First-principles data

crystal & system & method & remark & 0 K thermochemical limit for the reaction [eV] \\
\hline
electron-induced dipolar dissociation of gaseous TiCl(NH2)2 into Cl⁻ and Ti(NH2)2⁺ & - & CCSD(T)//ωB97X-D3(BJ) & not checked against measurements & 8.02 \\
gas-phase dissociative electron attachment e⁻ + W(NtBu)(NMe2)2 → W(NtBu)(NMe2)⁻ + NMe2 & - & ωB97M-V//ωB97X-D3(BJ) & not checked against measurements; a ground state's spin is unsure & 2.89 \\
the gas-phase ion-pair formation e⁻ + HfCl(OH) → HfCl⁺ + OH⁻ + e⁻ & - & PBE0-D3(BJ)//ωB97X-D3(BJ) & not checked against measurements; the spin-orbit correction may lower a closed shell slightly too much & 10.94 \\
gas-phase dissociative ionization e⁻ + GeMe3(CF3) → GeMe2(CF3) + CH3⁺ + 2 e⁻ & - & PBE0-D3(BJ)//ωB97X-D3(BJ) & not checked against measurements & 13.38 \\
gas-phase dissociative electron attachment e⁻ + SnMe(OH)2 → SnMe(OH) + OH⁻ & - & ωB97M-V//ωB97X-D3(BJ) & not checked against measurements & 0.70 \\
gas-phase dissociative electron attachment e⁻ + GaMe(OH) → GaMe + OH⁻ & - & r2SCAN-D4//ωB97X-D3(BJ) & not checked against measurements & 1.44 \\
gas-phase ion-pair formation e⁻ + SnMe3(tBu) → SnMe3⁻ + tBu⁺ + e⁻ & - & PBE0-D3(BJ)//ωB97X-D3(BJ) & not checked against measurements & 7.69 \\
gas-phase ion-pair formation e⁻ + CoCl2(SMe2) → CoCl(SMe2)⁺ + Cl⁻ + e⁻ & - & B2GP-PLYP-D3(BJ)//ωB97X-D3(BJ) & not checked against measurements & 7.32 \\
gas-phase dissociative ionization e⁻ + Zn(CH2tBu)Cl → ZnCl⁺ + CH2tBu + 2 e⁻ & - & r2SCAN-D4//ωB97X-D3(BJ) & not checked against measurements & 12.04 \\
the gas-phase dissociative electron attachment e⁻ + SbHF → SbF + H⁻ & - & CCSD(T)//ωB97X-D3(BJ) & not checked against measurements & 1.80 \\
the gas-phase dissociative electron attachment e⁻ + YMeCl2 → YMeCl + Cl⁻ & - & B2GP-PLYP-D3(BJ)//ωB97X-D3(BJ) & not checked against measurements & 1.78 \\
gas-phase dissociative electron attachment e⁻ + EtSH → CH2CH2SH⁻ (as loosely held pieces) + H & parent molecule: ethanethiol & r2SCAN-D4//ωB97X-D3(BJ) & not checked against measurements & 2.24 \\
gas-phase dissociative ionization e⁻ + TMDSO → CH3SiHOSiH(CH3)2 + CH3⁺ + 2 e⁻ & parent molecule: 1,1,3,3-tetramethyldisiloxane & PBE0-D3(BJ)//ωB97X-D3(BJ) & not checked against measurements & 13.81 \\
electron-induced ion-pair dissociation of gaseous RuBr2(CO) into CO⁺ and RuBr2⁻ & - & B2GP-PLYP-D3(BJ)//ωB97X-D3(BJ) & not checked against measurements & 12.73 \\
gas-phase dissociative ionization e⁻ + SnCl2(NMe3) → SnCl2⁺ + NMe3 + 2 e⁻ & - & B2GP-PLYP-D3(BJ)//ωB97X-D3(BJ) & not checked against measurements & 11.21 \\
the gas-phase dissociative electron attachment e⁻ + Mo(iPr)Cl5 → MoCl5⁻ + iPr & - & ωB97M-V//ωB97X-D3(BJ) & not checked against measurements & -3.94 \\
dissociative electron attachment to gas-phase H2CS yielding H⁻ and HCS & - & r2SCAN-D4//ωB97X-D3(BJ) & not checked against measurements & 3.05 \\
H⁺ fragment ion production via e⁻ + IrH2F → IrHF + H⁺ + 2e⁻ in the gas phase & - & CCSD(T)//ωB97X-D3(BJ) & not checked against measurements; a ground state's spin is unsure & 16.80 \\
gas-phase ion-pair formation e⁻ + AlMe3(NCMe) → AlMe3⁻ + MeCN⁺ + e⁻ & NCMe: acetonitrile & B2GP-PLYP-D3(BJ)//ωB97X-D3(BJ) & not checked against measurements & 12.92 \\
the gas-phase ion-pair formation e⁻ + NiCl2(NHMe2) → NiCl(NHMe2)⁺ + Cl⁻ + e⁻ & - & B2GP-PLYP-D3(BJ)//ωB97X-D3(BJ) & not checked against measurements & 7.38 \\
the gas-phase dissociative ionization e⁻ + C2Cl4 → CCl2CCl + Cl⁺ + 2 e⁻ & parent molecule: tetrachloroethylene & PBE0-D3(BJ)//ωB97X-D3(BJ) & - & 16.74 \\
gas-phase dissociative electron attachment e⁻ + AlH3(SMe2) → AlH3⁻ + Me2S & - & CCSD(T)//ωB97X-D3(BJ) & not checked against measurements & 0.51 \\
the gas-phase dissociative ionization e⁻ + Ru(allyl)Br(CO)2 → Ru(allyl)(CO)2 + Br⁺ + 2 e⁻ & - & r2SCAN-D4//ωB97X-D3(BJ) & not checked against measurements & 14.58 \\
gas-phase dissociative electron attachment e⁻ + Ni(CO)2(SMe2) → Ni(CO)2⁻ + Me2S & - & PBE0-D3(BJ)//ωB97X-D3(BJ) & not checked against measurements; the double hybrid and the other functionals disagree & 0.50 \\
gas-phase dissociative electron attachment e⁻ + CuCl(PMe3) → Cu(PMe3)⁻ (as loosely held pieces) + Cl & - & ωB97M-V//ωB97X-D3(BJ) & not checked against measurements & 4.62 \\
the gas-phase dissociative electron attachment e⁻ + ZnMe(hfac) → Zn(hfac) + CH3⁻ & hfac: hexafluoroacetylacetonato & PBE0-D3(BJ)//ωB97X-D3(BJ) & not checked against measurements & 3.15 \\
dissociative electron attachment to gas-phase GeF3Cl yielding F⁻ and GeF2Cl & - & ωB97M-V//ωB97X-D3(BJ) & not checked against measurements & 1.83 \\
gas-phase electron-impact dissociative ionization e + CuCl2 → CuCl⁺ + Cl + 2e & - & r2SCAN-D4//ωB97X-D3(BJ) & not checked against measurements; the double hybrid and the other functionals disagree & 13.03 \\
the gas-phase dissociative ionization e⁻ + Pd(acac)2 → Pd(acac) + acac⁺ (rearranged) + 2 e⁻ & acac: acetylacetonato & ωB97M-V//ωB97X-D3(BJ) & not checked against measurements & 11.60 \\
gas-phase ion-pair formation e⁻ + Zr(NMe2)4 → Zr(NMe2)3⁺ + NMe2⁻ + e⁻ & - & B2GP-PLYP-D3(BJ)//ωB97X-D3(BJ) & not checked against measurements & 8.48 \\
dissociative electron attachment to gas-phase IrF2Cl yielding Cl⁻ and IrF2 & - & CCSD(T)//ωB97X-D3(BJ) & not checked against measurements & -1.03 \\
dissociative ionization of gaseous Hf(NCO)4 by electron impact to give Hf(NCO)3 + NCO⁺ + 2 e⁻ & - & B2GP-PLYP-D3(BJ)//ωB97X-D3(BJ) & not checked against measurements & 17.44 \\